Calculated properties

At the r2SCAN+D3(BJ) level, orthorhombic Al2CuIr (Cmme) shows a volume per atom of 13.1 Å³ per atom.